Calculated properties

Task: estimate the hybrid DFT (HSE06) result for In on Zn's site in zinc-blende ZnSe (space group F-43m) (charge +1).
Answer: direction-independent on-site spring constant k of indium 9.4 eV/Å²